Computed values

compound  space group  system  method  remark  result  expt.
Rb5Hg19  I4/m  neutral Rb vacancy (16-fold site), 24-atom cell, Rb-rich  vdW-DF-C09  doubtful: it includes the strain energy of another functional's geometry  defect formation energy 2.99 eV  -
Pd$_5$Rh  P4/mmm  (101)-oriented surface, thickness t = 8.0 Å  HSE06  -  calculated band gap 0.00 eV  -
TaGaO$_4$  Pna2$_1$  (010)-oriented surface, thickness t = 9.3 Å  PBEsol  -  electron affinity (EA) 4.79 eV  -
ordered In$_{0.8}$Ga$_{0.2}$As$_{0.6}$Sb$_{0.4}$  Cm  -  PBEsol  without LO-TO splitting  highest phonon wavenumber at q = 0 (without LO–TO splitting) 236 cm⁻¹  -
Al$_4$Cu$_5$Ni  P3m1  In$_{Al}$ (site 2 of 4), doped with 25% indium  vdW-DF-C09  -  average DOS within approximately ±0.4 eV of the Fermi level 0.518 states/eV per atom; spin polarization near the Fermi level -8.43 %  -
ordered In$_2$Hf$_{0.5}$Ti$_{0.5}$Se$_3$  Pm  -  rev-vdW-DF2  -  mean separation ⟨d⟩ between titanium and its 6 closest neighbors 2.616 Å; mean separation ⟨d⟩ between hafnium and its 6 closest neighbors 2.689 Å  -
BaCaMg  I4mm  Zn substituting for Mg, 1 in 9  PBEsol  -  average DOS within approximately ±0.4 eV of the Fermi level 1.076 states/eV per atom  -
TlLaSSe  R3m  (11-20)-oriented surface, thickness t = 8.6 Å  N12-SX  -  calculated direct band gap 2.929 eV  -
ordered CsNa$_{0.5}$Li$_{1.5}$As  Pm  Sr$_{Na}$, 1 out of 4  r2SCAN  -  unit-cell parameter a 7.147 Å; lattice constant b 4.611 Å; c-axis length 7.441 Å; average bond length at the dopant site (6 nearest neighbors) 3.078 Å; lattice volume change on a per-atom basis 6.446 %  -
RhWNb$_6$  I4/mmm  (100)-oriented surface, thickness t = 11.4 Å  PBEsol  -  average DOS within approximately ±0.2 eV of the Fermi level 1.014 states/eV per atom  -
Al$_{11}$Hf$_5$  P4mm  Sn$_{Al}$ (site 2 of 7), 1 out of 22  HSE12  -  average DOS within approximately ±0.4 eV of the Fermi level 0.268 states/eV per atom  -
Ba$_3$Sb$_2$P  P-62m  -  PBEsol  -  compression modulus 34 GPa  -
ordered Sr$_{0.5}$Ca$_{0.5}$PbTe$_2$  P2/m  Cu$_{i}$[0], relative to the pure elements, supercell of 32 atoms  r2SCAN  -  defect formation energy 2.02 eV  -
CdAg$_2$GeTe$_3$S  P1  -  PET-OMat-S (machine-learned potential)  -  volume 30.6 Å3/atom  -
HgTl$_2$SiTe$_4$  I-42m  (001)-oriented surface, thickness t = 14.0 Å  LDA  -  calculated band gap 0.00 eV  -
cubic ZrC  -  -  r2SCAN  -  unit-cell parameter a 4.711 Å  a = 4.68 Å (fcc)
ZnFe$_4$Ti  F-43m  -  r2SCAN+rVV10  doubtful  average DOS within approximately ±0.4 eV of the Fermi level 0.765 states/eV per atom; spin polarization near the Fermi level -43.52 %; largest local magnetic moment (spin contribution) 2.426 Bohr magnetons  -
IrBaAs$_2$  Cmcm  (001)-oriented surface, thickness t = 6.8 Å  SOGGA  -  average DOS within approximately ±0.2 eV of the Fermi level 0.820 states/eV per atom  -
In$_3$PdMg$_{12}$  P4/mmm  Ca$_{Mg}$ (site 1 of 5), doped with 4.17% calcium  r2SCAN  -  unit-cell parameter a 4.403 Å; c-axis length 17.74 Å; average bond length at the dopant site (12 nearest neighbors) 3.103 Å; lattice volume change on a per-atom basis 2.013 %  -
SnGeSi6  Amm2  In substituting for Ge, 1 in 4  r2SCAN  doubtful  substitution energy 0.72 eV  -
Hf2Au3Cu  P4mm  (110) surface, 9.8 Å film  HISS  doubtful: it includes the strain energy of another functional's geometry  surface formation energy 1.27 J m⁻²  -
Cr2Pd9Sb  P4/mmm  neutral Cr vacancy, 24-atom cell  PBEsol  -  average DOS within approximately ±0.4 eV of the Fermi level 1.019 states/eV per atom; spin polarization near the Fermi level 36.63 %; net spin magnetic moment per cell 7.65 Bohr magnetons; largest local magnetic moment (spin contribution) 2.853 Bohr magnetons  -
GeSn$_2$C$_3$  P1  -  r2SCAN+rVV10  -  average DOS within approximately ±0.4 eV of the Fermi level 0.221 states/eV per atom  -
ZnCaTeO$_5$  C2/c  Ga$_{Zn}$, 1 out of 4  HSE06  -  calculated largest spacing between adjacent energy levels near the Fermi level 3.136 eV; calculated gap between the highest occupied and lowest unoccupied levels 0.000 eV  -
Ba$_4$LiSb$_3$O$_{12}$  Im-3m  Y$_{Ba}$, 1 out of 8  HSE06  doubtful: the moment doesn't fit the electron count, so bands are partly filled on this k-mesh  calculated largest spacing between adjacent energy levels near the Fermi level 2.949 eV; calculated gap between the highest occupied and lowest unoccupied levels 0.000 eV; net spin magnetic moment per cell 0.750 Bohr magnetons; largest local magnetic moment (spin contribution) 0.033 Bohr magnetons  -
AgMgRbTe$_2$  I-4m2  (100)-oriented surface, thickness t = 11.2 Å  HISS+SOC  doubtful: it includes the strain energy of another functional's geometry  surface formation energy 0.43 J m⁻²  -
Fr$_2$AsOF$_5$  I4mm  (100)-oriented surface, thickness t = 6.4 Å  HISS  -  electron affinity (EA) 1.47 eV  -
VMoS$_4$  -  neutral antisite vanadium on the Mo sublattice in a sheet, supercell size: 36 atoms  N12  -  work function 5.88 eV  -
BeSiSb$_2$  I-42d  -  LAK  -  m$_e$* 0.32 m0  -
CaYTeSe  R3m  neutral Y-on-Te antisite, 28-atom cell, from the pure elements  SevenNet-l3i5 (machine-learned potential)  -  defect formation energy 5.53 eV  -
InBiSb$_2$Te$_6$  Pm  two-dimensional crystal, layer count 1  MGGAC  doubtful  electron affinity (EA) 4.78 eV  -
NiMnSe$_2$O$_8$  P-3m1  -  AM05  not the ground state  largest local magnetic moment (spin contribution) 4.277 Bohr magnetons  -